{"formula": "monoclinic GeN4Si2", "sg": "Cc", "case": "ε_[100] = +1.6%, uniaxial", "xc": "GFN1-xTB (tight binding)", "volume [Å³ per atom]": 11}
{"formula": "monoclinic Co2FePd5", "sg": "Pm", "xc": "PBEsol", "volume [Å³ per atom]": 13}